Simulation summary

| compound | symmetry | functional | conduction-band effective mass [m0] |
|---|---|---|---|
| Rb<sub>3</sub>SeO<sub>4</sub>F | I4/mcm | r2SCAN | 0.59 |